Computed values

H interstitial near the amorphous HfO2/amorphous Al2O3 interface, host a-Al2O3, depth from interface 2: 4.6 Å, bonded neighbors: 1 O at q = +1, 2 Al at q = -1; HSE06 (remark: one site in one model; a metastable level; this method missed its lab check; includes rebonding); vertical trap level E_T − E_V(a-HfO2) for charge 0 → -1: 5.26 eV; lattice relaxation energy following the vertical 0 → -1 transition: 3.05 eV; vertical trap level E_T − E_V(a-HfO2) for charge -1 → 0: 0.13 eV; lattice relaxation energy following the vertical -1 → 0 transition: 2.08 eV; mass-weighted displacement ΔQ between charge states 0 and -1: 6.5 amu^½ Å